First-principles data

| Formula | Symmetry | System | Method | Remark | Result |
|---|---|---|---|---|---|
| Ru-Co-Rh compound Ru3Co3Rh2 | Pmm2 | - | r2SCAN | - | average distance from Co to its 12 nearest neighbors 2.611 angstrom |
| Ca-Pt-Au compound Ca6Pt5Au | Immm | (001) surface plane, t_film = 14.7 Å | MACE-MPA-0 (machine-learned potential) | - | E_surf 0.7 J m⁻² |
| CaMg5P4 | P-3m1 | neutral P vacancy (next to 3 Ca and 4 Mg), 40-atom cell | r2SCAN | - | average outward breathing displacement of the defect's nearest neighbours -0.009 angstrom; largest displacement magnitude among host-lattice atoms 0.151 angstrom |
| (100) Ni1 Se1 Si1 surface | Pca21 | t_film = 8.5 Å | PBEsol+U | doubtful: it includes the strain energy of another functional's geometry | E_surf 0.7 J m⁻² |
| Ca2Y3S6 (calcium yttrium sulfide) | C2/m | nitrogen replacing sulfur (site 2 of 2), 1-in-18 replacement | r2SCAN | - | substitutional energy 1.6 eV |
| InFe3Ir4O14 | R-3m | - | PBEsol | not the ground state | net spin moment 0.5 μB/atom |
| B1 Ba1 F3 O1 | P21/c | nickel replacing boron, 1-in-8 replacement | HSE06 | - | cell length a 4.727 angstrom; cell parameter along the b axis 15.75 angstrom; cell parameter along the c axis 4.450 angstrom; average nearest-neighbor distance at the 4-coordinate dopant site 1.800 angstrom; volume change per atom 3.013 % |
| HfWO4 (hafnium tungsten oxide) | I41md | (110) surface plane, t_film = 9.6 Å | PBEsol | - | D(E) averaged from about 0.2 eV below to about 0.2 eV above EF 0.283 states/eV per atom |